| Formula | Space group | Functional | Result |
|---|---|---|---|
| CuInSbS<sub>4</sub> | Imma, orthorhombic | r2SCAN | D<sub>calc</sub> 4.774 g cm⁻³; average distance from each atom to its closest neighbor 2.398 Å; cell length a 7.407 Å; lattice parameter b 7.503 Å; cell length c 10.72 Å; mean interatomic distance between copper and its 4 nearest neighbouring atoms 2.308 Å |
| Zr<sub>2</sub>CoNi<sub>2</sub>PdGe<sub>3</sub> | Amm2, orthorhombic | r2SCAN | D<sub>calc</sub> 8.564 g cm⁻³; average distance from each atom to its closest neighbor 2.494 Å; cell length a 3.954 Å; lattice parameter b 10.06 Å; cell length c 6.660 Å; mean interatomic distance between palladium and its 10 nearest neighbouring atoms 2.728 Å |